Simulation summary

Crystal & Symmetry & Case & Method & Remark & Substitution energy [eV] \\
\hline
In4Al4As5Sb3 & Cm & P_As (site 3 of 5), 1 of 10 replaced & PBEsol & doubtful: it relaxed to a cell whose proportions differ from the given one's by over 8% & -0.06 \\
Zr-Ag-Cu compound ZrAgCu & P-6m2 & Nb_Zr, 1 of 12 replaced & r2SCAN+SOC & doubtful: it includes the strain energy of another functional's geometry & 0.59 \\
InGaNSb & Pmn2_1 & Si_N, 1 of 8 replaced & r²SCAN & - & 0.06 \\
NiAs-type TiS & - & Mg_Ti, 1 of 18 replaced & PBEsol & - & 1.49 \\
C40 CrSi2 & - & S_Cr, 1 of 9 replaced & PBEsol & - & 4.45 \\
Pb5SSe2Te2 & Fmm2 & Sb_Te (site 1 of 2), 1 of 6 replaced & r²SCAN & - & 1.26 \\
B4C & Cm & Ga substituting for C (site 1 of 3), 1 in 12 & r²SCAN & doubtful & 3.86 \\
rock-salt MnN & Fm-3m & Pb_Mn, 1 of 16 replaced & PBEsol & not the ground state & 5.86 \\
wurtzite MgTe & - & Hg_Mg, 1 of 18 replaced & PBEsol & - & 1.45 \\
hafnium niobium titanium carbide (HfNbTi3C5) & R3m & Zr_Ti (site 3 of 3), 1 of 12 replaced & r2SCAN+SOC & doubtful: it includes the strain energy of another functional's geometry & 0.29 \\
ordered Cd0.75Zn0.25S & P-4m2 & In_Cd (site 2 of 2), 1 of 12 replaced & PBEsol & - & 0.86 \\
Cu2InBi2Se2O4 & I4/mmm & Sn_In, 1 of 4 replaced & LDA & doubtful: it includes the strain energy of another functional's geometry & 0.34 \\
Ba2ScAsO6 & Fm-3m & N_O, 1 of 24 replaced & r²SCAN & - & 5.31 \\
gallium aluminum antimonide (Ga4Al3Sb7) & R3 & Cd_Ga (site 2 of 2), 1 of 8 replaced & r2SCAN+SOC & doubtful: it includes the strain energy of another functional's geometry & 0.72 \\
Sc2PBi & P6_3/mmc & Sb_Bi, 1 of 8 replaced & vdW-DF2 & doubtful: it includes the strain energy of another functional's geometry & -0.54 \\
KYRuH6 & F-43m & Rb substituting for K, 1 in 8 & PET-OMat-S (machine-learned potential) & - & 0.83 \\